First-principles data

| Formula | System | Method | Remark | Result |
|---|---|---|---|---|
| amorphous InGaZnO_x (In/Ga/Zn molar ratio 3/1/2) | In atom (bonded to 6 O; 3.84 Å from the defect) at an O vacancy (charge 0; the missing O was bonded to 1 In and 2 Zn; nearest metals Zn at 1.7 Å, Zn at 1.8 Å, In at 1.8 Å, In at 3.2 Å and Ga at 3.5 Å) | HSE06 on r2SCAN geometries | such values missed their lab check, which had only other elements; a learned potential made the glass | quadrupole coupling C_Q of ¹¹⁵In -225 MHz |
| clean Al(111) + 4.8 Cl/nm² | recoil ejection of AlCl from the surface, kick along the outward normal to the group fragment of 1 Al and 1 Cl as a whole, which has 3 Al-Cl bonds to the surface and whose Al lies 2.08 Å below the highest atom, 0.83 nm² cell at 0 K, one trajectory after a recoil of 6.75 eV, the departing fragment being the kicked atoms with any ligands that hung on them, less any that have broken away | r2SCAN molecular dynamics | - | greatest force pulling the departing fragment back 5.17 eV/Å; rise of the departing fragment at the greatest force 1.68 Å |